Calculated properties

Bi3 Rh1 (Pnma) was studied in vdW-DF-cx, where its heat of formation equals -0.14 eV/atom.
ZnB2Se4 (Pban) was studied in r2SCAN+rVV10, where its shear modulus G equals 12 GPa and its Young's modulus of elasticity equals 31 GPa.
O3 Sn2 Zn1 (Imm2) was studied in DD-r2SCANH with spin-orbit coupling, where its theoretical E_g equals 2.75 eV.
Ca1 Hf1 N3 Zr1 (P-3m1) was studied in r2SCAN, for the best-conducting or the mean polarisation, where its energy of the lowest-lying plasmon mode for the most conducting or the mean polarization equals 1.91 eV.
Within r2SCAN, Al3 La4 (P6/mmm) is found to have a compression modulus of 46 GPa.
Ba1 F4 Sr1 (I41/amd) was studied in r2SCAN, Reuss's bound at 300 K, where its bulk modulus in the Reuss approximation at T = 300 K from the r2SCAN meta-GGA equals 61.8 GPa.
Within r2SCAN, B8 Li1 V3 (P6/mmm) is found to have a shear modulus G of 159 GPa and a Young's modulus of elasticity of 377 GPa.
Zn2SiO4 phase III was studied in r2SCAN, where its ρ_calc equals 4.27 g/cm^3, its decomposition energy (negative if stable) equals 14 meV/atom and its E_coh per atom equals 4.96 eV/atom. As measured, Zn2SiO4 (willemite, R-3) has a density of 4 g/cm³ (specific gravity of mineral).
Within r2SCAN, O12 Tl6 W1 (R-3) is found to have a magnetic moment of 0.00 μB/atom.
Within r2SCAN, La3 Mn4 Sn4 Sr1(102) (Pm) is found to have a surface energy γ of 0.92 J/m^2.
Within Boltzmann equation in r2SCAN+rVV10, PtI2 (R-3) is found to have an off-diagonal fraction κ_OD/κ_L at 300 K (BTE, r2SCAN) of 4.64 %, a lattice thermal conductivity anisotropy ratio κ_max/κ_min at 300 K (BTE, r2SCAN) of 1.15, a smallest eigenvalue of the κ_L tensor at 300 K (r2SCAN-BTE) of 0.73 W m-1 K-1, an average phonon linewidth-to-frequency ratio at 300 K from the Boltzmann transport equation with r2SCAN of 1.17 % and a mean κ_lat at T = 300 K obtained by solving the phonon Boltzmann equation with r2SCAN force constants of 0.81 W m-1 K-1.
N6 Ti5 (C2/m) was studied in r2SCAN, where its compression modulus equals 254 GPa.
Within r2SCAN+rVV10, In2 Se2 Te3 (Cm) is found to have a mean atomic volume of 31.6 Å³ per atom.
SrLa2O4 (Pnma) was studied in HSE06, where its theoretical E_g equals 4.71 eV.
Within r2SCAN+rVV10, Pb7Bi4Te11Se2 (P-1) is found to have a ρ_calc of 7.59 g/cm^3, a decomposition energy (negative if stable) of 41 meV/atom and an E_coh per atom of 3.09 eV/atom.
Within Meep, on r2SCAN, Ca1 Cu2 O4 (I41/a) (gap: own, wavelength: 365, period: 100, width: 30, height: 150) is found to have a wire-grid polarizer extinction ratio at 365 nm of 20.5 dB and a WGP transmittance at 365 nm of 64 %.